DFT results

| Formula | Space group | Method | Result |
|---|---|---|---|
| YHf₄Rh₅ | P4/mmm, tetragonal | r²SCAN | unscreened plasma energy of free electrons 4.68 eV; least unscreened plasma energy over polarisations 1.83 eV; lowest plasmon 12.18 eV; plasmonic quality −ε1/ε2 at 633 nm 0.13; sunlight absorbed by an opaque piece 42 %; daylight through a 10 nm film 41 % |
| La₂NiCuCd₄ | Amm2, orthorhombic | r²SCAN | unscreened plasma energy of free electrons 3.06 eV; least unscreened plasma energy over polarisations 1.83 eV; lowest plasmon 12.02 eV; sunlight absorbed by an opaque piece 41 %; daylight through a 10 nm film 18 %; width of hyperbolic range 0.00 eV |